First-principles data

1. zinc-blende InP (F-43m), N on P's site next to N on P's site: hybrid DFT (HSE06) magnetic moment (q = 0) 0 μ_B
2. Lu4Zr3O12 (lutetium zirconium oxide) (P1), V_O, Wyckoff site 1a, x = 0.57, y = 0.12, z = 0.46: r2SCAN with HSE06 band edges (remark: further charges may be stable) full width at half maximum of the emission band at 300 K for hole capture at charge +1 0.69 eV
3. C16H17N3O4 (P-1), Cl_O, 2i site at (0.47, 0.39, 0.68), in equilibrium with the host's decomposition products: r2SCAN+rVV10 with HSE06 band edges (remark: further charges may be stable) defect formation energy at mid-gap 1.51 eV
4. orthorhombic Sb2Se3 (Pnma), (101) surface, ending in Se over Se: r2SCAN+rVV10 outward shift δz of outer Se atoms with respect to mid-slab -0.07 Å
5. Pd0.25Ni0.75Si (Pnma), random substitutional alloy: DFT (r2SCAN) heat of formation -0.46 eV atom⁻¹
6. alpha-quartz SiO2 (P3221), Ga_Si–C_Si pair: PBE0 (remark: the host may rearrange around C_Si–Ga_Si(+1)) pairing energy (positive if bound) for (C_Si-Ga_Si)^{+} formed from C_Si^{+} + Ga_Si^{0} 0.88 eV
7. Ag0.367Pt0.633S (P42/mmc), random substitutional alloy: DFT (r2SCAN) heat of formation -0.34 eV atom⁻¹
8. Mg2SiO4 (P-3m1), V_Mg, Wyckoff position 3f (0.5, 0, 0.5): hybrid DFT (HSE06) E(-/2-) - E_VBM 1.84 eV, E_CBM - E(-/2-) 4.83 eV
9. SmBr3 (samarium bromide) (Cmcm): r2SCAN+rVV10 center-to-center distance between adjacent layers in the bulk 6.36 Å, shortest interatomic distance between layers 3.89 Å
10. ZnSe (zinc selenide), interstitial W (W_i) diffusion, +3 charge state, unpaired electrons: 3: hybrid DFT (HSE06) E_m (3D) 1.57 eV
11. Cs2Te2 (Pbam), As on Te's site: r2SCAN+rVV10 with HSE06 band edges number of unpaired electrons in the 0 charge state 1, number of unpaired electrons in the -1 charge state 0.00
12. La3WO7 (lanthanum tungsten oxide) (P21/m), (010)-oriented surface, La2O3 termination above 2 O and, on the other side, 2 O termination above LaW: r2SCAN+U average surface energy 1.14 J/m², mean surface stress (f_xx + f_yy)/2 (tension positive) -0.1 N/m